Computed values

## InAlPAs [R3m]
HSE06 results
computed electronic band gap: 2.0 eV

## Cs2H2SSe [Pm]
PBEsol results
remark: doubtful
direction-averaged hole mass mh (harmonic mean): 0.987 m₀

## Sr3CaS3O [Amm2]
PBEsol results
average volume per atom: 24 Å³/atom

## Sc3PdN [I4/mcm]
HSE06 results
near-Fermi-level density of states (DOS, window half-width ≈ 0.2 eV): 0.721 states/eV per atom

## BaAu2P4 [Fddd], -1% biaxial strain in the (010) plane
HISS results
computed minimum vertical band gap: 1.387 eV
E(ε) − E(0): 0.845 meV per atom
half-trace of the in-plane stress tensor (compression negative): -0.580 GPa

## ZnSc2In [Cmcm]
PBEsol results
remark: doubtful: the cells may differ in a second way, such as a distortion that only some of them made, so their differences needn't come from the stated change
near-Fermi-level density of states (DOS, window half-width ≈ 0.2 eV): 0.807 states/eV per atom

## Pb2HfSnO6 [R3]
B3LYP results
computed electronic band gap: 4.5 eV

## PtPbF6 [R-3]
r2SCAN results
lowest q = 0 optical phonon frequency ν_opt (minus sign if imaginary): 80.20 cm^-1

## Ba2ScO3 [Immm], uniaxial [001] strain of +1.5%, laterally clamped
r2SCAN results
avg. NN distance rNN: 2.325 Å
minimum first-shell distance around Ba: 2.774 Å
maximum distance from Ba to its first-shell neighbors: 2.846 Å

## Sr2Sc2O5 [P4/mmm]
r2SCAN+D3(BJ) results
CBM effective mass: 0.75 m₀

## NiPdAu2In8 [I4/mmm], at the lattice parameters of NiPdAu2Sn8
r2SCAN results
avg. NN distance rNN: 2.767 Å
average distance from the In site to its 10 nearest neighbors: 3.095 Å

## Pb3Cd2SeTe4 [R-3m]
PBEsol results
formation enthalpy: -0.4 eV/atom

## NaInZrF6 [P312]
r2SCAN+SOC results
remark: doubtful
direction-averaged hole mass mh (harmonic mean): 1.996 m₀

## Mg3CdZn4Te8 [P3m1]
PET-OMAD-S (machine-learned potential) results
VRH shear modulus G: 16.07 GPa
modulus of elasticity (Hill average): 42.65 GPa
elastic stiffness constant C11: 63.76 GPa
elastic stiffness constant C12: 31.93 GPa
elastic stiffness constant C13: 25.46 GPa
elastic stiffness constant C33: 76.07 GPa

## GaAl3P2Bi2 [R3m]
r2SCAN results
lowest q = 0 optical phonon frequency ν_opt (minus sign if imaginary): 31.16 cm^-1

## NiPd2Zn [Fm-3m]
r2SCAN results
net magnetic moment μ: 0.2 μ_B/atom